Simulation summary

1. MgC2O4·2H2O [Fddd]: r²SCAN+rVV10 magnesium electric field gradient (V<sub>zz</sub>) 1.28 ×10²¹ V/m², Mg quadrupolar asymmetry parameter η<sub>Q</sub> 0.21, Mg NQCC (absolute value) 6.14 MHz, highest pure quadrupole resonance frequency of magnesium 1.83 MHz, hydrogen electric field gradient (V<sub>zz</sub>) 3.50 ×10²¹ V/m², H quadrupolar asymmetry parameter η<sub>Q</sub> 0.13
2. BiCdSrF [P4/nmm]: r²SCAN+rVV10 effective mass of conduction electrons within the a–b plane 0.12 mₑ, electron m* (∥ c) 0.34 mₑ
3. GaNaK<sub>2</sub>Br<sub>4</sub> [P2/m]: r²SCAN + SOC energy separation of the spin-split valence bands 0.00 meV, valence-band spin-splitting coefficient α 0.00 eV Å, CB spin splitting 0.00 meV, spin-splitting parameter α of the conduction band 0.00 eV Å
4. Cu<sub>2</sub>BiPrO<sub>2</sub>Se<sub>2</sub> [P4mm]: r2SCAN meta-GGA formation energy from the elements -1.42 eV atom⁻¹
5. monoclinic Cu<sub>2</sub>SiS<sub>3</sub> [Cc]: r2SCAN meta-GGA effective mass m<sub>n</sub>* for electrons 3° away from the c axis 0.34 mₑ, electron m* (∥ b) 1.3 mₑ, electron effective mass at 3° from the normal to the bc plane 3.0 mₑ
6. Pd<sub>5</sub>Ba<sub>2</sub>Ge<sub>4</sub> [Fmmm]: r2SCAN meta-GGA ratio of absorption cross-section to particle volume for a small sphere suspended in water at wavelengths of 400 to 700 nm 25 μm²/μm³, ratio of absorption cross-section to particle volume for a small sphere suspended in water at wavelengths of 700 to 1350 nm 8.6 μm²/μm³
7. Na21Ba14CaN6 [C2/m]: r2SCAN meta-GGA NN Ba–N separation 2.48 Å, NN Ca–N separation 2.56 Å, smallest sodium–sodium separation d<sub>min</sub> 3.52 Å
8. ZnIr<sub>2</sub>Rh<sub>3</sub> [P4/mmm]: r2SCAN meta-GGA λ at the reflectance dip 670 nm, reflectance at the dip minimum 73 %
9. C<sub>7</sub>H<sub>3</sub>Br<sub>2</sub>NO<sub>5</sub> [P2<sub>1</sub>/c]: r²SCAN+rVV10 nitrogen electric field gradient (V<sub>zz</sub>) -1.88 ×10²¹ V/m², N quadrupolar asymmetry parameter η<sub>Q</sub> 0.59, N NQCC (absolute value) 0.927 MHz, highest pure quadrupole resonance frequency of nitrogen 0.833 MHz
10. Lu3Ni6Si2 [Im-3m]: r2SCAN meta-GGA interband contribution to ε<sub>2</sub> at 3 eV 9.2, interband contribution to ε<sub>2</sub> at 5 eV 6.6
11. RbInGa2Cl8 [P-3]: r²SCAN+rVV10 mean atomic volume 30.4 A^3/atom
12. RhTl<sub>3</sub>Cl<sub>7</sub> [Cm]: r²SCAN+rVV10 maximum ρλ over the transport axes 84.8 ×10⁻¹⁶ Ω m²